First-principles data

BaSrCu6O8 (Immm) by r2SCAN+D4 (remark: doubtful: it includes the strain energy of another functional's geometry) → energy relative to the composition-weighted average of BaCu3O4 and SrCu3O4 in their Cmmm forms 2.693 meV/atom